trigonal NaInHfF6 (P312, no. 149) by PBEsol => hole mass (harmonic mean over directions) 1.613 m_e, shear modulus (Hill average) 7.66 GPa, Young's modulus (Hill average) 20.60 GPa, elastic constant C11 41.91 GPa, elastic constant C12 26.08 GPa
rhombohedral KRb2Ag3Sb2 (R-3m, no. 166) by HLE16 => hole mass (harmonic mean over directions) 1.135 m_e
tetragonal RbNaMg2As2 (P4mm, no. 99) by WC (remark: doubtful) => hole mass (harmonic mean over directions) 0.600 m_e
TiRhBi (F-43m) by LDA => hole mass (harmonic mean over directions) 0.620 m_e, shear modulus (Hill average) 45.37 GPa, Young's modulus (Hill average) 123.6 GPa, elastic constant C11 213.1 GPa, elastic constant C12 117.1 GPa